r2SCAN meta-GGA gives a neutral Ag-on-Cu antisite (Ag$_\text{Cu}$) (site 1 of 6) in Ag$_{5}$Cu$_{6}$Al (Cm, No. 8) (36-site supercell, all Δμ = 0 relative to the elemental phases) an energy of formation of 0.36 eV.